First-principles data

lateral W diffusion within the coincidence-lattice interface of Ir(111) on Ti-terminated TiN(111), commensurate 16:13 interface supercell, rotated 13.9°, TiN strained 0.8%/0.8% / GGA-PBEsol (remark: the same calculation in r2SCAN missed its lab check; an idealized interface; metastable, as the host can rebuild around the defect) / E(W_Ir + V_Ir pair) − E(most stable W state there) 1.51 eV